Al4Te2SeS (space group P3m1) by PBE+D3(BJ) => energy of formation -0.48 eV/atom
ordered Ga0.5Al0.5 (space group Aem2, no. 39) by DFT-PBE => density of states within about 0.4 eV of the Fermi level 0.217 states/eV per atom
PbSnSTe (space group Pmmn), (100) surface, 4.4 Å film by DFT-PBE => ionization energy 4.10 eV
CsMgCl3 (space group P63/mmc) by PET-OMat-S (machine-learned potential) => volume 30.1 Å³/atom
ZnO, (10-10)-oriented slab, ~11 Å thick by PBE0@PBE => theoretical band gap 3.21 eV
α-PtO2 (space group P-3m1, no. 164), two-dimensional crystal, 1L by DFT-r2SCAN => ionization energy 7.33 eV
TiOCl (space group Pmmn, no. 59), two-dimensional crystal, number of layers: 2 by PBE+D3(BJ) => work function 5.15 eV
Ta2CoNiSi2 (space group R3m), neutral Co vacancy, 24-atom cell, from the pure elements by DFT-PBE (remark: doubtful: it includes the strain energy of another functional's geometry) => defect formation energy 0.33 eV
SiO2 (space group P3_121, no. 152), neutral O self-interstitial, 27-atom supercell by DFT (LDA) => largest shift of a host atom 0.891 Å
ordered W0.5Mo0.5Si2, (010)-oriented slab, film thickness ca. 8 Å, Miller indices {001} in the underlying tetragonal lattice, Ge substitution at the outermost Si positions by RPBE => work function 4.30 eV
Pt2Si3C3Sn2 (space group P3m1, no. 156), neutral vacancy on the C sublattice (next to 1 Si), 40-atom supercell by DFT-PBEsol => largest shift of a host atom 0.117 Å
ZrCuSiAs (space group P4/nmm, no. 129), Ga at the Si position, with 25% gallium by DFT-PBEsol => lattice constant a 3.656 Å, lattice constant c 9.477 Å, mean distance from the doped site to its 8 nearest neighbours 2.718 Å, change in volume per atom 0.536 %